SevenNet-l3i5 (machine-learned potential) gives BiCoS (space group No. 31) (remark: without LO-TO splitting) an ω_max(Γ) of 283 cm-1.
SevenNet-l3i5 (machine-learned potential) gives Fe2LuSi2 (space group No. 139) (remark: without LO-TO splitting) an ω_max(Γ) of 407 cm-1.
PBEsol gives SnCuAu2 (space group No. 160) (remark: without LO-TO splitting) an ω_max(Γ) of 192 cm-1.
PBEsol predicts that RhAgCs2H6 (space group No. 164) (remark: without LO-TO splitting) has an ω_max(Γ) of 1821 cm-1.